DFT results

An In atom (neighbours O at 2.07, 2.09, 2.18 and 2.27 Å; H at 1.79 Å; nearest metal Ga at 3.04 Å; 1.79 Å from the defect) at interstitial H (charge -1; as H on metal; nearest metals In at 1.8 Å, In at 2.1 Å, Ga at 2.9 Å, In at 3.0 Å and Ga at 3.4 Å) in a-InGaZnO (In:Ga:Zn = 2:3:1) was studied in r2SCAN (remark: such values missed their lab check, which had only other elements; a learned potential made the glass; usually not the lowest form at this charge), where its ¹¹⁵In NQCC (C_Q) equals 353 MHz and its η (EFG) equals 0.35.
Within LAK on r2SCAN geometries, an In atom (bonded to 5 O and 1 H; to 5 O without the defect; 1.99 Å from the defect) at an O vacancy holding one H (charge +1; as H on metal; the missing O was bonded to 2 In and 1 Ga; nearest metals Ga at 1.8 Å, In at 2.0 Å, In at 2.4 Å, Zn at 3.2 Å and Zn at 3.3 Å) in a-InGaZnO4 model prepared by cooling at 3 K/ps (remark: such values missed their lab check, which had only other elements; a learned potential made the glass) is found to have a ¹¹⁵In NQCC (C_Q) of 262 MHz.